Computed values

| Compound | System | Method | Remark | NQCC C_Q for ¹⁷O [MHz] | Asymmetry parameter of the nuclear quadrupole interaction |
|---|---|---|---|---|---|
| underdense amorphous InGaZnO₄ of density 4.75 g/cm³ | O atom (bonded to 1 In, 1 Ga and 1 Zn at 1.78 to 2.06 Å), quenched, defect-free, sample ID 1 | DFT (r2SCAN) | such values missed their lab check; a learned potential made the glass | 4.61 | 0.68 |